crystal  case  theory  remark  vacancy-mediated migration barrier into an adjacent Zr vacancy [eV]
substitutional Ge on the Zr site in amorphous Ni50Zr50  avg. over sites  RPBE on r2SCAN geometries  not checked against measurements; a learned potential made the glass; only 1 site gave a value; sites were chosen for an easy hop of the host's atom  0.24
substitutional Mg on the Zr site in amorphous Zr41Si11N48  avg. over sites  r²SCAN  not checked against measurements; a learned potential made the glass; sites were chosen for an easy hop of the host's atom  1.04